[r2SCAN meta-GGA] BiMgIrO6 (bismuth magnesium iridium oxide) (space group P-31c, trigonal), at 600 K: lattice thermal conductivity (a) = 3.0 W/(m K), lattice thermal conductivity (b) = 3.0 W/(m K), lattice thermal conductivity (c) = 1.4 W/(m K)
[HSE06 + spin-orbit coupling] ordered W0.5Mo0.5Se2 (space group P-6m2, hexagonal), mobile holes (h⁺): highest power factor over relaxation time (300 K) = 6.8 ×10¹⁰ W/(m K² s), highest power factor over relaxation time (600 K) = 15 ×10¹⁰ W/(m K² s), highest power factor over relaxation time (900 K) = 24 ×10¹⁰ W/(m K² s)